Calculated properties

Compound & Case & Theory & Remark & Result \\
\hline
wurtzite Zn0.67Mg0.33O with La on 8.33% of the cation sites and compensating vacancies on 4.17% of the cation sites & stress-free, one quasi-random Zn26Mg16La4O48 cell & HSE06 on r2SCAN+rVV10 geometries & this method missed its lab check & calculated band gap (counting any defect levels) 3.40 eV \\
zinc-doped TiO2 in the rutile phase (1 Zn replacing Ti, 1 Zn interstitial, 8-f.u. cell) & relaxed to zero stress, lowest-energy configuration sampled, SG P1 & PBEsol & not checked against measurements; functionals give different forms of the rutile cell & calculated band gap 2.44 eV \\
beryllium- and hafnium-codoped wurtzite GaN, with 16.7% and 16.7% of cation sites occupied, respectively & no applied stress, one quasirandom Ga32Be8Hf8N48 supercell, lowest-energy route found for polarity inversion of 48 f.u., path unconstrained & HSE06 on r2SCAN+rVV10 geometries & - & calculated band gap (at the transition state) 3.12 eV \\
m-phase ZrO2 (P21/c) containing zinc at 6.25% and molybdenum at 6.25% of all cations & relaxed lattice parameters and positions (zero stress), one Zr28Zn2Mo2O64 SQS, no configurational averaging & r2SCAN+rVV10 & not checked against measurements & calculated band gap (counting any defect levels) 2.17 eV \\
a bilayer of α-In2Se3-type In2Te3 (fourfold side down) in AbBcA BaAcB stacking & sites lettered from the bottom, anions in capitals & rev-vdW-DF2 with spin-orbit coupling & not checked against measurements; rough, as the gap is nearly or fully closed; a layer's own planes slip at some shifts, so it may keep its form only by symmetry & calculated band gap 0.02 eV \\
Pca2₁ ZrO2 with Ge on 3.12% and Ti on 3.12% of the cation sites & no applied stress, one quasirandom Zr30GeTiO64 supercell, lowest-energy route found for polarity inversion of 32 f.u., path unconstrained & HSE06 on r2SCAN+rVV10 geometries & - & calculated band gap (at the transition state) 4.99 eV \\
tetragonal (P42/nmc) ZrO2 with Si on 3.12% of the cation sites and Ti on 3.12% of the cation sites & stress-free, one quasi-random Zr30SiTiO64 cell & HSE06 on r2SCAN+rVV10 geometries & not checked against measurements & calculated band gap (counting any defect levels) 5.07 eV \\
tetragonal (P42/nmc) phase of Hf0.25Zr0.75O2 doped with Gd on 6.25% of cation sites, with 1.56% of the O sites vacant for charge compensation & relaxed lattice parameters and positions (zero stress), one Zr23Hf7Gd2O63 SQS, no configurational averaging & HSE06 & not checked against measurements; 4f levels left out & calculated band gap (counting any defect levels) 5.74 eV \\